r²SCANh predicts that Sr₂Y₂AgAuSe₂Te₄ (space group Amm2) has a calculated band gap of 1.67 eV.
PBEsol+DMFT gives Hf₂TaMo₃ (space group P4mm) a calculated band gap of 0.00 eV.
SevenNet-l3i5 (machine-learned potential) predicts that K₃TeO₃F₃ (space group R3) has an elastic constant C44 of 18.01 GPa, a Poisson's ratio (Hill average) of 0.288, a longitudinal speed of sound in a polycrystal of 3.963 km/s, a transverse speed of sound in a polycrystal of 2.161 km/s and an elastic Debye temperature of 273.3 K.
r2SCAN meta-GGA predicts that Pt₂Pd₂CoNi₃ (space group C2/m) has a net moment of 0.78 μB/atom.
HSE06 hybrid DFT predicts that ZnNbPt₂ (space group P4/mmm) has a lowest optical phonon at the zone centre (negative if imaginary) of 89.83 cm⁻¹.
MS-B86bl gives Pb₄Te₂Br₃Cl (space group Cm) a mean electron mass of 0.25 m_e.
r²SCAN+rVV10 predicts that PdInBi (space group P63mc) has a density of states within about 0.2 eV of the Fermi level of 0.467 states/eV per atom.
PET-MAD-S 1.6 (machine-learned potential) gives NaFeS₃ (space group R-3) (remark: doubtful: it relaxed to a cell whose proportions differ from the given one's by over 8%; without LO-TO splitting) a top optical phonon of 403 cm-1.